Computed values

r2SCAN+U predicts that VSc2FeO6 in P1 has a ratio of bulk to shear moduli (K/G) of 2.49, a longitudinal sound velocity vL of 7.79 km s⁻¹, a vt of 3.99 km s⁻¹, a mean sound velocity vm of 4.47 km s⁻¹, a Debye temp. of 598 K and a theoretical minimum κL of 1.8 W/(m·K).

r2SCAN meta-GGA predicts that Sc4CBi2 in I4/mmm has a magnetic moment per atom of 0.16 μ_B/atom.